Computed values

CsBrF2 in Pnnm, at 4 GPa | PBEsol (remark: without LO-TO splitting) | top zone-centre optical mode: 453 1/cm